Simulation summary

When 4H-SiC (P63mc) with a substitutional Te concentration of 1.3×10²¹/cm³ (2.78% of C lattice sites) (periodic array of neutral dopants, site beside 4 Si (hexagonal), at the undoped r2SCAN lattice, site symmetry m, no spin-orbit coupling) is calculated with TASK on r²SCAN geometries (remark: not checked against measurements; another form is close in energy, and other methods may prefer it; the valence band edge is ill-defined), the shift on doping of the fourth-lowest level into which the valence band edge splits is 0.529 eV and the spectral weight of the fourth-lowest level into which the valence band edge splits is 20 %.
When Nb-substituted InGaZnO4 (R3m, 25% of the Zn sublattice, 3.1×10²¹ cm⁻³) (Ga and Zn ordered into separate layers, periodic impurities in the neutral charge state, lattice vectors from r2SCAN before doping, SOC off) is calculated with TASK on r²SCAN geometries (remark: not checked against measurements; the valence band edge is ill-defined), the shift on doping of the fourth-lowest level into which the valence band edge splits (majority spin) is -0.558 eV, the spectral weight of the fourth-lowest level into which the valence band edge splits (majority spin) is 35 %, the shift on doping of the fifth-lowest level into which the valence band edge splits (majority spin) is 5.450 eV and the spectral weight of the fifth-lowest level into which the valence band edge splits (majority spin) is 16 %.